[r2SCAN+SOC] Ti4InSiN2 (P-6m2): atomic volume = 13.3 A^3/atom
[DFT (LDA)] Ge2Sn5Si (No. 35), +3% equibiaxial strain in (001): min. optical phonon freq. at Γ (imag. as negative) = 46.47 1/cm
[DFT-HSE06] Mg4ZnS5 (I4/m): calculated minimum direct band gap = 3.221 eV
[SevenNet-0 (machine-learned potential)] Bi4Se3O4 (No. 38), -1.2% equibiaxial strain in (010) (remark: without LO-TO splitting): highest Γ-point phonon frequency = 374 1/cm